Crystal & Symmetry & System & Method & Remark & Result \\
\hline
Pt3AuZn4 & P4/mmm & - & PBEsol & - & electron-phonon resistivity at 300 K 5.9 μΩ cm \\
IrNiSn4 & P4/mmm & - & PBEsol & - & V/N 20.5 Å^3/atom \\
CaTl2I4 & C2/m & -1.2% uniaxial strain along [010] & PBEsol & doubtful & lattice parameter along the a axis 15.02 Å; c lattice constant 9.399 Å \\
ordered In0.4Al0.6As & Imm2 & - & PET-MAD-S 1.6 (machine-learned potential) & - & Debye characteristic temperature from elastic data 306.7 K \\